Simulation summary

Task: estimate the ωB97M(2)//PBE0-D3(BJ) result for the gas-phase reaction Ge(vinyl)Cl3 → GeCl3 + vinyl (remark: not checked against measurements).
Answer: bond dissociation enthalpy (BDE) at 298 K 364.7 kJ/mol